Compound & System & Method & Remark & Electron barrier height for polarization directed away from the interface [eV] & Electron barrier height for polarization directed toward the interface [eV] & Φ_p (P pointing away from the interface) [eV] & p-type Schottky barrier with polarisation pointing towards the interface [eV] \\
\hline
short-circuited Rh(001)/BaTiO3(001)/Rh(001) capacitor with a tetragonal P4mm film & 17 cation planes thick, ending in TiO2, fcc Rh strained to fit the film, abrupt single-domain model & r²SCAN+rVV10 & the same calculation in HSE06 missed its lab check; carriers spilled into the film in r2SCAN+rVV10, so barriers and fields reflect a pinned band edge, not the interface & 0.35 & -0.30 & 1.87 & 2.51 \\
short-circuited SrRuO3/BaTiO3/SrRuO3 (001) capacitor with a tetragonal P4mm film and SrO-terminated electrodes & 17 cation planes thick, ending in TiO2, cubic perovskite SrRuO3 strained to fit the film, abrupt single-domain model, with Al in place of all the outermost cations at its top interface, polarized toward the top interface, reached by spontaneous reversal from the opposite polarity & r²SCAN+rVV10 & the same calculation in HSE06 missed its lab check; sensitive to spin & 1.35 & 1.35 & 0.88 & 0.87 \\
a shorted capacitor of polar (Pca21) Hf0.5Zr0.5O2 (001) between W(110) electrodes & 8 cation planes thick, ordered alloy, bcc W strained to fit the film, abrupt single-domain model, polarization counted from cubic fluorite, with W in place of all the outermost cations and 1 O added for each outermost cation at its top interface, polarized toward the top interface & PBEsol with a finer k-mesh on r²SCAN+rVV10 geometries & the same calculation in HSE06 missed its lab check & 1.33 & 1.14 & 2.71 & 2.90 \\
wurtzite-phase Al0.67Sc0.33N(0001) layer between two iridium (110) contacts held at the same potential & MFM stack with abrupt interfaces, single-domain FE of 8 cation layers, lower-fraction cation in ordered zigzag chains, FCC iridium strained to the FE lattice & PBEsol on r²SCAN+rVV10 geometries & the same calculation in HSE06 missed its lab check & 1.49 & 0.91 & 1.16 & 1.74 \\
zero-bias (short-circuit) wurtzite AlN(0001) capacitor with two SrO-terminated SrMoO3(001) contacts & 8 cation planes thick, cubic perovskite SrMoO3 strained to fit the film, single domain & TASK on r²SCAN+rVV10 geometries & the same calculation in HSE06 missed its lab check; an electrode reconstructed; an interface reacted; sensitive to spin & 5.03 & 1.12 & 0.85 & 4.76 \\
short-circuited SrRuO3/PbTiO3/SrRuO3 (001) capacitor with a tetragonal P4mm film and RuO2-terminated electrodes & PbO-terminated film of 9 cation planes, cubic perovskite SrRuO3 electrodes coherently strained to the film, sharp interfaces, monodomain & PBEsol on r²SCAN+rVV10 geometries & the same calculation in HSE06 missed its lab check; the film is so thin that its interfaces distort its middle; a band edge may be pinned at the Fermi level & 0.67 & 0.12 & 0.86 & 1.42 \\
short-circuited Mo(110)/Hf0.5Zr0.5O2(001)/Mo(110) capacitor with a polar Pca2_1 film & thickness 8 cation layers, ordered alloy, bcc-Mo strained to the film's in-plane lattice, single domain, abrupt interfaces, cubic fluorite as the polarization reference, top interface enriched by 1/2 N per outermost cation, polarization pointing down & TASK on r²SCAN+rVV10 geometries & the same calculation in HSE06 missed its lab check & 1.83 & 1.82 & 3.52 & 3.52 \\
short-circuited TaN(111)/Al0.75Sc0.25N(0001)/TaN(111) capacitor with a wurtzite film and Ta-terminated electrodes & idealized single-domain stack with sharp interfaces, film of 8 cation planes with minority cations ordered in zigzag chains, its in-plane lattice imposed on TaN (NaCl prototype) & LDA on r²SCAN+rVV10 geometries & the same calculation in HSE06 missed its lab check; an electrode reconstructed & 1.17 & 1.37 & 2.35 & 2.15 \\
short-circuited Pt(001)/BaTiO3(001)/Pt(001) capacitor with a tetragonal P4mm film & t_FE = 17 cation layers, TiO2-terminated, film strain ε_xx = ε_yy = -2%, FCC Pt strained to the FE lattice, sharp interfaces, single domain & PBEsol on r²SCAN+rVV10 geometries & the same calculation in HSE06 missed its lab check; sensitive to the k-mesh; carriers spilled into the film in r2SCAN+rVV10, so barriers and fields reflect a pinned band edge, not the interface & 0.39 & -0.27 & 1.46 & 2.13 \\
MFM capacitor of tetragonal (P4mm) PbTiO3 (001) with its Ir-terminated IrAl(001) top and bottom electrodes shorted & 16 cation planes thick, ending in TiO2 below and PbO above, CsCl-type IrAl strained to fit the film, abrupt single-domain model, polarized away from the top interface & LDA on r²SCAN+rVV10 geometries & the same calculation in HSE06 missed its lab check; the electrode is strained by up to 8.3%; carriers spilled into the film in r2SCAN+rVV10, so barriers and fields reflect a pinned band edge, not the interface & 0.50 & -0.25 & 1.10 & 1.85 \\
a shorted capacitor of wurtzite ZnO (0001) between Pd(111) electrodes & 8 cation planes thick, fcc Pd strained to fit the film, abrupt single-domain model & r²SCAN+rVV10 & the same calculation in HSE06 missed its lab check; sensitive to spin; a band edge is near the Fermi level in r2SCAN+rVV10, so carriers may spill into the film & 0.15 & 0.27 & 1.04 & 0.91 \\
a shorted capacitor of wurtzite GaN (0001) between WSi2(110) electrodes & 8 cation planes thick, tetragonal WSi2 strained to fit the film, abrupt single-domain model & PBEsol with a finer k-mesh on r²SCAN+rVV10 geometries & the same calculation in HSE06 missed its lab check; the electrode is strained by up to 6.1%; an electrode reconstructed; a band edge may be pinned at the Fermi level; in GaN, electron barriers came out too high and hole barriers too low & 0.29 & 1.11 & 1.59 & 0.78 \\
short-circuited TaN(111)/Al0.67Sc0.33N(0001)/TaN(111) capacitor with a wurtzite film and N-terminated electrodes & idealized single-domain stack with sharp interfaces, film of 8 cation planes with minority cations ordered in zigzag chains, its in-plane lattice imposed on TaN (NaCl prototype) & PBEsol on r²SCAN+rVV10 geometries & the same calculation in HSE06 missed its lab check; the electrode is strained by up to 5.4%; an electrode reconstructed & 1.13 & 1.07 & 1.72 & 1.78 \\
shorted capacitor of wurtzite Al0.67Sc0.33N (0001) on Pt(111) and under Al(111) & 8 cation planes thick, ordered alloy with zigzag chains of the rarer cation, fcc Pt and fcc Al strained to fit the film, abrupt single-domain model, polarized away from the top interface & RPBE on r²SCAN+rVV10 geometries & the same calculation in HSE06 missed its lab check; an electrode reconstructed & 0.95 & 2.03 & 2.17 & 1.09 \\
a shorted capacitor of polar (Pca21) Hf0.5Zr0.5O2 (001) between Ti-ended TiN(111) electrodes & 6 cation planes thick, ordered alloy, rock-salt TiN strained to fit the film, abrupt single-domain model, polarization counted from cubic fluorite & HSE06 band edges on the r²SCAN+rVV10 line-up & this method missed its lab check; the film is so thin that its interfaces distort its middle; the film became distorted at an interface & 1.23 & 0.87 & 4.45 & 4.81 \\
short-circuited Pt(001)/PbTiO3(001)/Pt(001) capacitor with a tetragonal P4mm film & 17 cation planes thick, ending in TiO2, fcc Pt strained to fit the film, abrupt single-domain model, with Hf in place of all the outermost cations at its top interface, polarized away from the top interface & TASK on r²SCAN+rVV10 geometries & the same calculation in HSE06 missed its lab check & 0.78 & 0.69 & 1.77 & 1.86 \\